Calculated properties

a-InGaO (In:Ga = 1:5), O atom (bonded to 1 In and 2 Ga; 3.57 Å from the defect) at an O vacancy holding one H (charge +1; as H on metal; the missing O was bonded to 1 In and 2 Ga; nearest metals Ga at 1.7 Å, In at 2.2 Å, Ga at 2.8 Å, Ga at 3.0 Å and Ga at 3.3 Å); DFT (r2SCAN) (remark: not checked against measurements; a learned potential made the glass; includes a lasting rearrangement of the glass; without the cell's charged background, about 0.2 eV higher per unit of positive charge; with the core hole its sign may differ); initial-state chemical shift of the O 1s binding energy from its mean in the defect-free film: 0.51 eV; O 1s BE shift (initial state only, same atom, defective minus pristine): 0.14 eV
a-InZnO (In:Zn = 1:1), O atom (bonded to 3 In and 1 Zn; 3.84 Å from the defect) at interstitial H (charge +1; as a hydroxyl; nearest metals In at 2.4 Å, Zn at 2.4 Å, In at 2.7 Å, Zn at 2.7 Å and In at 2.7 Å); DFT (r2SCAN) (remark: not checked against measurements; a learned potential made the glass; without the cell's charged background, about 0.2 eV higher per unit of positive charge; with the core hole its sign may differ); initial-state chemical shift of the O 1s binding energy from its mean in the defect-free film: 0.32 eV; O 1s BE shift (initial state only, same atom, defective minus pristine): 0.12 eV
amorphous In-Ga-Zn-O (In:Ga:Zn = 5:1:6), O atom (bonded to 2 In and 2 Zn; 3.62 Å from the defect) at an O vacancy (charge +2; the missing O was bonded to 2 In and 2 Zn; nearest metals Zn at 2.1 Å, In at 2.2 Å, In at 2.6 Å, Zn at 2.8 Å and Zn at 3.1 Å); DFT (r2SCAN) (remark: not checked against measurements; a learned potential made the glass; without the cell's charged background, about 0.2 eV higher per unit of positive charge; with the core hole its sign may differ); initial-state chemical shift of the O 1s binding energy from its mean in the defect-free film: 0.03 eV; O 1s BE shift (initial state only, same atom, defective minus pristine): 0.20 eV
a-GaZnO (Ga:Zn = 1:1), O atom (bonded to 1 Ga and 2 Zn; to 1 Ga and 3 Zn without the defect; 3.38 Å from the defect) at an O vacancy holding two H (charge +2; as one H on metal and a hydroxyl; the missing O was bonded to 2 Ga and 1 Zn; nearest metals Ga at 1.7 Å, Ga at 1.9 Å, Zn at 2.3 Å, Zn at 2.7 Å and Ga at 3.4 Å); DFT (r2SCAN) (remark: not checked against measurements; a learned potential made the glass; without the cell's charged background, about 0.2 eV higher per unit of positive charge; with the core hole its sign may differ); initial-state chemical shift of the O 1s binding energy from its mean in the defect-free film: -0.15 eV; O 1s BE shift (initial state only, same atom, defective minus pristine): -0.24 eV
a-GaZnO (Ga:Zn = 5:1), O atom (bonded to 2 Ga and 1 Zn; 3.99 Å from the defect) at interstitial H (charge -1; as a hydroxyl; nearest metals Ga at 2.3 Å, Ga at 2.5 Å, Ga at 2.6 Å, Zn at 2.7 Å and Ga at 2.9 Å); DFT (r2SCAN) (remark: not checked against measurements; a learned potential made the glass; metals trap two of the electrons; without the cell's charged background, about 0.2 eV higher per unit of positive charge; with the core hole its sign may differ); initial-state chemical shift of the O 1s binding energy from its mean in the defect-free film: -0.13 eV; O 1s BE shift (initial state only, same atom, defective minus pristine): 0.06 eV
amorphous In-Ga-Zn oxide (In:Ga:Zn = 1:4:1), O atom (bonded to 2 Ga and 1 Zn; 3.75 Å from the defect) at an O vacancy holding two H (charge 0; as two H on metals; the missing O was bonded to 1 In, 1 Ga and 2 Zn; nearest metals Zn at 1.9 Å, Zn at 2.0 Å, In at 2.2 Å, Ga at 2.3 Å and Ga at 3.6 Å); DFT (r2SCAN) (remark: not checked against measurements; a learned potential made the glass; includes a lasting rearrangement of the glass; with the core hole its sign may differ); initial-state chemical shift of the O 1s binding energy from its mean in the defect-free film: -0.08 eV; O 1s BE shift (initial state only, same atom, defective minus pristine): -0.10 eV
amorphous In-Ga-Zn-O (In:Ga:Zn = 2:1:2), O atom (bonded to 1 In, 1 Ga and 1 Zn; 3.01 Å from the defect) at interstitial H (charge +1; as a hydroxyl; nearest metals In at 2.6 Å, In at 2.7 Å, Ga at 2.7 Å, In at 2.8 Å and In at 3.0 Å); DFT (r2SCAN) (remark: not checked against measurements; a learned potential made the glass; without the cell's charged background, about 0.2 eV higher per unit of positive charge; with the core hole its sign may differ); initial-state chemical shift of the O 1s binding energy from its mean in the defect-free film: 0.25 eV; O 1s BE shift (initial state only, same atom, defective minus pristine): 0.06 eV
a-InZnO (In:Zn = 1:2), O atom (bonded to 2 In and 2 Zn; 3.51 Å from the defect) at an O vacancy (charge 0; the missing O was bonded to 1 In and 3 Zn; nearest metals Zn at 1.6 Å, In at 1.6 Å, Zn at 2.2 Å, Zn at 2.8 Å and In at 3.3 Å); DFT (r2SCAN) (remark: not checked against measurements; a learned potential made the glass; it may ionize in a larger cell; with the core hole its sign may differ); initial-state chemical shift of the O 1s binding energy from its mean in the defect-free film: 0.44 eV; O 1s BE shift (initial state only, same atom, defective minus pristine): 0.06 eV
a-GaZnO (Ga:Zn = 1:2), O atom (of a hydroxyl; neighbours Ga at 1.91 Å (which has 4 O), Zn at 2.06 Å (4 O), Zn at 2.15 Å (4 O); H at 0.980 Å; 0.98 Å from the defect) at interstitial H (charge -1; as a hydroxyl; nearest metals Ga at 2.4 Å, Zn at 2.4 Å, Zn at 2.5 Å, Zn at 2.6 Å and Zn at 2.7 Å); DFT (r2SCAN) (remark: not checked against measurements; a learned potential made the glass; metals trap two of the electrons, and in HSE06 such forms are almost never as stable as charge +1; without the cell's charged background, about 0.2 eV higher per unit of positive charge; with the core hole its sign may differ); initial-state chemical shift of the O 1s binding energy from its mean in the defect-free film: 1.38 eV; O 1s BE shift (initial state only, same atom, defective minus pristine): 1.99 eV
amorphous In-Ga-Zn-O (In:Ga:Zn = 2:1:3), O atom (bonded to 3 In and 1 Zn; 3.37 Å from the defect) at an O vacancy (charge +2; the missing O was bonded to 2 In and 1 Zn; nearest metals In at 2.3 Å, In at 2.5 Å, Zn at 2.8 Å, Ga at 2.9 Å and Ga at 3.0 Å); DFT (r2SCAN) (remark: not checked against measurements; a learned potential made the glass; without the cell's charged background, about 0.2 eV higher per unit of positive charge; with the core hole its sign may differ); initial-state chemical shift of the O 1s binding energy from its mean in the defect-free film: 0.01 eV; O 1s BE shift (initial state only, same atom, defective minus pristine): 0.05 eV
amorphous In-Ga-Zn-O (In:Ga:Zn = 1:3:6), O atom (bonded to 1 Ga and 3 Zn; 3.04 Å from the defect) at an O vacancy holding two H (charge +2; as one H on metal and a hydroxyl; the missing O was bonded to 4 Zn; nearest metals Zn at 1.8 Å, Zn at 2.1 Å, Zn at 2.7 Å, Zn at 2.9 Å and Ga at 3.5 Å); DFT (r2SCAN) (remark: not checked against measurements; a learned potential made the glass; without the cell's charged background, about 0.2 eV higher per unit of positive charge; with the core hole its sign may differ); initial-state chemical shift of the O 1s binding energy from its mean in the defect-free film: -0.24 eV; O 1s BE shift (initial state only, same atom, defective minus pristine): 0.20 eV
a-Ga2O3, O atom (bonded to 3 Ga; 2.82 Å from the defect) at interstitial H (charge -1; as H on metal; nearest metals Ga at 1.6 Å, Ga at 2.0 Å, Ga at 3.1 Å, Ga at 3.6 Å and Ga at 3.6 Å); DFT (r2SCAN) (remark: not checked against measurements; a learned potential made the glass; usually not the lowest form at this charge; without the cell's charged background, about 0.2 eV higher per unit of positive charge; with the core hole its sign may differ); initial-state chemical shift of the O 1s binding energy from its mean in the defect-free film: -0.18 eV; O 1s BE shift (initial state only, same atom, defective minus pristine): -0.17 eV